{"compound": "process CH₃C(O)OOH + SiH(OH)(SiH₃)₂ → CH₃COOH + Si(OH)₂(SiH₃)₂ in the aqueous phase", "system": "1 M undissociated species in pure water, implicit solvent only", "method": "DLPNO-CCSD(T)/CBS//B3LYP-D4 plus ωB97M-V/SMD solvation", "remark": "checked against only a few measurements", "ΔG_rxn at 25 °C [kJ mol⁻¹]": -442.3}
{"compound": "the aqueous reaction H2O2 + SiH2(OH)(PH2) → H2O + SiH2(OH)(OPH2)", "system": "undissociated molecules at 1 mol/L in pure water, no explicit solvent", "method": "ωB97M-V/C-PCM//B3LYP-D4", "remark": "checked against only a few measurements", "ΔG_rxn at 25 °C [kJ mol⁻¹]": -402.4}
{"compound": "process H₂O + SiH₂(SiH₃)₂ → SiH₂(OH)(SiH₃) + SiH₄ in the aqueous phase", "system": "1 M undissociated species in pure water, implicit solvent only", "method": "ωB97M-V/C-PCM//B3LYP-D4", "remark": "checked against only a few measurements", "ΔG_rxn at 25 °C [kJ mol⁻¹]": -77.0}
{"compound": "HF + Sn(OH)₃(OSn(OH)₃) → SnF(OH)₃ + Sn(OH)₄ (in water)", "system": "1 M undissociated species in pure water, implicit solvent only", "method": "ωB97M-V/SMD//B3LYP-D4", "remark": "checked against only a few measurements; the continuum hydrates HF too weakly", "ΔG_rxn at 25 °C [kJ mol⁻¹]": -36.4, "electronic reaction energy [kJ mol⁻¹]": -13.9}
{"compound": "process SiHF₂(SiH₃) + H₂O → SiHF₂(OH) + SiH₄ in the aqueous phase", "system": "1 M undissociated species in pure water, implicit solvent only", "method": "LC-ωPBE-D3(BJ)/SMD//B3LYP-D4", "remark": "checked against only a few measurements", "ΔG_rxn at 25 °C [kJ mol⁻¹]": -121.9}
{"compound": "HF + Si(OH)₃(OAl(OH)₂(H₂O)) → SiF(OH)₃ + Al(OH)₃(H₂O) (in water)", "system": "1 M undissociated species in pure water, implicit solvent only", "method": "r²SCAN-D4/SMD//B3LYP-D4", "remark": "checked against only a few measurements; the continuum hydrates HF too weakly", "ΔG_rxn at 25 °C [kJ mol⁻¹]": -18.6}
{"compound": "aqueous reaction H3PO4 + Ga(OH)2(OGaF(OH)(H2O))(H2O) → P(O)(OH)2(OGaF(OH)(H2O)) + Ga(OH)3(H2O)", "system": "1 M undissociated species in pure water, implicit solvent only", "method": "LC-ωPBE-D3(BJ)/SMD//B3LYP-D4", "remark": "checked against only a few measurements", "ΔG_rxn at 25 °C [kJ mol⁻¹]": 3.1}
{"compound": "aqueous reaction HF + H8Si4 (SMILES [SiH2]1[SiH2][SiH2][SiH2]1) → SiH2F(SiH2SiH2SiH3)", "system": "1 M undissociated species in pure water, implicit solvent only", "method": "ωB97M-V/C-PCM//B3LYP-D4", "remark": "checked against only a few measurements", "ΔG_rxn at 25 °C [kJ mol⁻¹]": -129.6}
{"compound": "process H₂O₂ + SiH₂(OH)(GeH₃) → H₂O + SiH₂(OH)(OGeH₃) in the aqueous phase", "system": "1 M undissociated species in pure water, implicit solvent only", "method": "r²SCAN-D4/SMD//B3LYP-D4", "remark": "checked against only a few measurements", "ΔG_rxn at 25 °C [kJ mol⁻¹]": -451.2}
{"compound": "aqueous reaction HOOCCOOH + Zn(OH)(OIn(OH)2(H2O))(H2O)2 → In(OH)2(OC(O)(C(O)(OH)))(H2O) + Zn(OH)2(H2O)2", "system": "1 M undissociated species in pure water, implicit solvent only", "method": "LC-ωPBE-D3(BJ)/SMD//B3LYP-D4", "remark": "checked against only a few measurements", "ΔG_rxn at 25 °C [kJ mol⁻¹]": 19.9}
{"compound": "process H₂O₂ + GeH(OH)₂(GeH₃) → H₂O + Ge(OH)₃(GeH₃) in the aqueous phase", "system": "1 M undissociated species in pure water, implicit solvent only", "method": "ωB97M-V/SMD//B3LYP-D4", "remark": "checked against only a few measurements", "ΔG_rxn at 25 °C [kJ mol⁻¹]": -383.8, "electronic reaction energy [kJ mol⁻¹]": -399.2}
{"compound": "the aqueous reaction CH3C(O)OOH + SiF(SiH3)3 → CH3COOH + SiF(SiH3)2(OSiH3)", "system": "undissociated molecules at 1 mol/L in pure water, no explicit solvent", "method": "ωB97M-V/SMD//B3LYP-D4", "remark": "checked against only a few measurements", "ΔG_rxn at 25 °C [kJ mol⁻¹]": -521.2, "electronic reaction energy [kJ mol⁻¹]": -528.0}